At the DFT (PBEsol) level, Co4GeSi (P4/mmm, No. 123) shows an average DOS within approximately ±0.2 eV of the Fermi level of 1.508 states/eV per atom, a spin polarization near E_F of -47.57 % and a maximum spin magnetic moment on a single atom of 0.324 μB.
At the optB86b-vdW level, Sc2ZrPd intermetallic (P4/mmm, No. 123) ((001) biaxial strain, ε = -0.5%) (remark: doubtful: the average over energy may be far from the value at the Fermi level itself, and can even change the other way) shows an average DOS within approximately ±0.2 eV of the Fermi level of 1.163 states/eV per atom.
According to WC, FeIrNiAl intermetallic (Pmmm, No. 47) has an average DOS within approximately ±0.2 eV of the Fermi level of 0.859 states/eV per atom, an average Fermi velocity of 2.824 10⁵ m/s, a spin polarization near E_F of -52.66 % and a maximum spin magnetic moment on a single atom of 2.638 μB.
According to BEEF-vdW, Sr2Zn3Cd5 intermetallic (P-4m2, No. 115) (lattice parameters set to Sr2Zn3Al5 values) (remark: doubtful) has an average DOS within approximately ±0.2 eV of the Fermi level of 0.510 states/eV per atom.